DFT results

P21/c monoclinic ZrO2 with cation-site Al (3.12%) and anion-site Cl (1.56%), stress-free, one quasi-random Zr31AlO63Cl cell by r2SCAN+rVV10 → CN_eff(Cl) 2.8, mean bond length at Cl sites 2.420 angstrom